DFT-HSE06 gives rhombohedral CaLaTi$_2$O$_6$ (R32) a calculated VBM–CBM gap of 0.00 eV.